{"compound": "trigonal Ge4 Ni1", "space_group": "P3_121, No. 152", "system": "-1% biaxial strain in the (0001) plane", "method": "WC", "density of states within about 0.4 eV of the Fermi level [states/eV per atom]": 0.384}
{"compound": "trigonal Nb2 Sn3 Te10", "space_group": "P-3m1, No. 164", "method": "rev-vdW-DF2", "density of states within about 0.4 eV of the Fermi level [states/eV per atom]": 0.648}
{"compound": "rhombohedral Al3 V1 Zr2", "space_group": "R-3m, No. 166", "system": "spins alternating (10-11) planes", "method": "DFT-PBEsol", "density of states within about 0.4 eV of the Fermi level [states/eV per atom]": 0.906, "largest spin moment on one atom [μB]": 0.000, "energy relative to the ferromagnetic start [meV per V atom]": -0.65}
{"compound": "orthorhombic Ge1 Hf3 Si1 Ta1", "space_group": "Aem2, No. 39", "method": "optB86b-vdW", "density of states within about 0.4 eV of the Fermi level [states/eV per atom]": 0.419}
{"compound": "monoclinic ordered ScIn2Te1.5S2.5", "space_group": "Pm, No. 6", "system": "+1.5% shear strain between [100] and [010]", "method": "vdW-DF2", "density of states within about 0.4 eV of the Fermi level [states/eV per atom]": 0.326}
{"compound": "monoclinic Ge1 In1 Sb1", "space_group": "Cm, No. 8", "method": "DFT (LDA)", "density of states within about 0.4 eV of the Fermi level [states/eV per atom]": 0.423}
{"compound": "trigonal ordered SnReSe2.5Te1.5", "space_group": "P3m1, No. 156", "system": "at 6 GPa", "method": "r2SCAN+rVV10", "remark": "doubtful: the average over energy may be far from the value at the Fermi level itself, and can even change the other way", "density of states within about 0.4 eV of the Fermi level [states/eV per atom]": 0.538}
{"compound": "orthorhombic Ge1 Ni3 S4", "space_group": "Pmm2, No. 25", "method": "DFT-PBEsol", "density of states within about 0.4 eV of the Fermi level [states/eV per atom]": 0.725, "energy relative to the I-42m order [meV/atom]": 27.54}
{"compound": "monoclinic N2 O1 Te3", "space_group": "Cc, No. 9", "method": "r2SCAN+D3(BJ)", "density of states within about 0.4 eV of the Fermi level [states/eV per atom]": 0.201}
{"compound": "monoclinic S6 Y5", "space_group": "C2/m, No. 12", "method": "OFR2", "density of states within about 0.4 eV of the Fermi level [states/eV per atom]": 0.364}
{"compound": "monoclinic Al1 S1 Te1", "space_group": "P2_1/c, No. 14", "system": "+1.5% shear strain between [010] and [001]", "method": "DFT-r2SCAN", "remark": "doubtful", "density of states within about 0.4 eV of the Fermi level [states/eV per atom]": 0.197}
{"compound": "orthorhombic Nb2 Se8 Ti1 W1", "space_group": "Pmm2, No. 25", "method": "BEEF-vdW", "density of states within about 0.4 eV of the Fermi level [states/eV per atom]": 0.496, "spin polarisation near the Fermi level [%]": 15.20, "largest spin moment on one atom [μB]": 0.436}
{"compound": "MnPdNi4", "space_group": "F-43m", "system": "spins up-up-down-down", "method": "DFT-HSE06", "density of states within about 0.4 eV of the Fermi level [states/eV per atom]": 0.351, "largest spin moment on one atom [μB]": 4.277}
{"compound": "NiPdIn2", "space_group": "Pmm2", "method": "DFT-r2SCAN", "density of states within about 0.4 eV of the Fermi level [states/eV per atom]": 0.393}
{"compound": "monoclinic ordered ZrIrSi0.75Ge0.25", "space_group": "Pm, No. 6", "system": "-3% uniaxial strain along [100]", "method": "DFT-PBEsol", "density of states within about 0.4 eV of the Fermi level [states/eV per atom]": 0.542, "energy relative to the unstrained cell [meV/atom]": 11.95, "uniaxial stress, positive in tension [GPa]": -8.022}
{"compound": "tetragonal ordered Mg0.5Cd0.5Zn2Rh4Si", "space_group": "I4/mmm, No. 139", "system": "+4.5% shear strain between [001] and [100]", "method": "r2SCAN+D3(BJ)-ATM+SOC", "density of states within about 0.4 eV of the Fermi level [states/eV per atom]": 0.318}
{"compound": "CoPd4In3", "space_group": "P2/m", "system": "+1.6% biaxial strain in the (001) plane, other dimensions held", "method": "DFT-r2SCAN", "density of states within about 0.4 eV of the Fermi level [states/eV per atom]": 0.389, "largest spin moment on one atom [μB]": 1.976, "energy relative to the unstrained cell [meV/atom]": 7.664, "mean in-plane stress, positive in tension [GPa]": 4.479}
{"compound": "orthorhombic dimolybdenum carbide", "space_group": "Pbcn, No. 60", "system": "+1% biaxial strain in the (100) plane", "method": "DFT-r2SCAN", "density of states within about 0.4 eV of the Fermi level [states/eV per atom]": 0.538, "energy relative to the unstrained cell [meV/atom]": 3.386, "mean in-plane stress, positive in tension [GPa]": 4.550}
{"compound": "trigonal ordered Ta0.5Nb0.5WSe3Te", "space_group": "P3m1, No. 156", "method": "rVV10", "density of states within about 0.4 eV of the Fermi level [states/eV per atom]": 0.570}
{"compound": "trigonal B2 In4 P5 Sb1", "space_group": "P3m1, No. 156", "system": "on the lattice of Ga4B2P5Sb", "method": "DFT-r2SCAN", "remark": "doubtful", "density of states within about 0.4 eV of the Fermi level [states/eV per atom]": 0.121}
{"compound": "trigonal B4 In2 P1 Sb5", "space_group": "P3m1, No. 156", "method": "DFT-HSE06", "density of states within about 0.4 eV of the Fermi level [states/eV per atom]": 0.267}
{"compound": "tetragonal Ca1 Mn1 O2", "space_group": "P4/mmm, No. 123", "system": "spins 90° spiral", "method": "DFT-PBEsol", "density of states within about 0.4 eV of the Fermi level [states/eV per atom]": 0.266, "largest spin moment on one atom [μB]": 3.000, "energy relative to the parallel start [meV per Mn atom]": -19.54}
{"compound": "monoclinic ordered SrMgZn0.5Hg1.5Si2", "space_group": "Cm, No. 8", "method": "PBEsol+D3", "density of states within about 0.4 eV of the Fermi level [states/eV per atom]": 0.209}
{"compound": "Cu2GeSeTe2", "space_group": "Cmc21", "method": "DFT-PBEsol", "density of states within about 0.4 eV of the Fermi level [states/eV per atom]": 0.304}